Crystal  Case  Functional  Remark  Result
Si(001)-(2×1):H surface with SB steps of the nonrebonded type, bare only at the reaction site  reaction Si2H6(g) → Si2H5* + H* (dissociative adsorption) at two neighbouring atoms of a step's edge (bare Si and bare Si), 4.73 nm² cell  rev-vdW-DF2//r2SCAN+rVV10  not checked against measurements  adsorption energy before reaction (negative if bound) -0.39 eV; reaction energy (from the separated reactants to the product) -2.46 eV
α-cristobalite SiO2(101) with 4.9 single silanols per nm²  etch step (*O)SiF3 + HCl(g) → *OH + SiClF3(g) (HCl breaking the last Si-O back bond), 1.63 nm² cell  HSE06-D3(BJ)//r2SCAN+rVV10 with a ωB97M-V cluster correction  not checked against measurements  adsorption energy before reaction (negative if bound) -0.41 eV; reaction energy (from the separated reactants to the separated products) 0.57 eV; reaction energy (from the separated reactants to the adsorbed products, before desorption) 0.23 eV; desorption energy of the gaseous product 0.35 eV